Calculated properties

Formula & Symmetry & System & Theory & Result & experiment \\
\hline
NbPtGe & Pnma & - & DFT-HSE06 & density of states within about 0.4 eV of the Fermi level 0.423 states/eV per atom & - \\
CoAg4Cu3 & Pm & - & DFT-HSE06 & density of states within about 0.4 eV of the Fermi level 0.259 states/eV per atom; largest spin moment on one atom 2.043 μB & - \\
Fe$_2$Mn$_2$Ni$_5$Pt$_4$ & No. 8 & - & r²SCAN+rVV10 & density of states within about 0.4 eV of the Fermi level 0.580 states/eV per atom; spin polarisation near the Fermi level -42.55 %; largest spin moment on one atom 3.814 μB & - \\
AuCuTi & No. 191 & - & WC & density of states within about 0.4 eV of the Fermi level 0.749 states/eV per atom & - \\
4H(b)-tantalum diselenide & - & -1.6% uniaxial strain along [11-20] & rev-vdW-DF2 & density of states within about 0.4 eV of the Fermi level 0.546 states/eV per atom; energy relative to the unstrained cell 2.264 meV/atom; uniaxial stress, positive in tension -2.241 GPa & - \\
CdMgNSc & No. 160 & - & DFT-HSE06 & density of states within about 0.4 eV of the Fermi level 0.370 states/eV per atom & - \\
V2MoSe6 & P-1 & - & rVV10 & density of states within about 0.4 eV of the Fermi level 0.540 states/eV per atom & - \\
Au$_4$Ga$_4$Ni$_3$PdPt$_4$ & No. 107 & - & DFT-r2SCAN & density of states within about 0.4 eV of the Fermi level 0.336 states/eV per atom & - \\
C$_8$H$_6$N$_2$O$_2$Te$_4$ & No. 2 & at 1.5 GPa & r²SCAN+D3(BJ) & density of states within about 0.4 eV of the Fermi level 0.069 states/eV per atom & - \\
TiVO4 & Pmc21 & - & DFT-PBEsol & density of states within about 0.4 eV of the Fermi level 0.240 states/eV per atom; spin polarisation near the Fermi level 68.63 %; largest spin moment on one atom 0.954 μB & - \\
manganese aluminum & No. 123 & spins parallel & WC & density of states within about 0.4 eV of the Fermi level 0.583 states/eV per atom; spin polarisation near the Fermi level -40.60 %; largest spin moment on one atom 2.279 μB & MnAl (τ, P4/mmm): ordered moment 1.94 μB (for Mn) \\
C$_3$Ge$_7$Si$_6$ & No. 160 & - & MGGAC & density of states within about 0.4 eV of the Fermi level 0.079 states/eV per atom & - \\